{"formula": "orthorhombic SbGaPAs", "sg": "Pmm2, No. 25", "xc": "PET-OMat-S (machine-learned potential)", "formation energy from the elements [eV/atom]": 0.1}
{"formula": "orthorhombic SnPbS2 (tin lead sulfide)", "sg": "Imma, No. 74", "xc": "DFT-PBE", "formation energy from the elements [eV/atom]": -0.5}
{"formula": "trigonal MoTaS2Te2", "sg": "P3m1, No. 156", "xc": "optB86b-vdW", "remark": "doubtful: it includes the strain energy of another functional's geometry", "formation energy from the elements [eV/atom]": -0.7}
{"formula": "Co9Ag2Cu", "sg": "Pm", "xc": "PET-OMat-S (machine-learned potential)", "formation energy from the elements [eV/atom]": 0.2}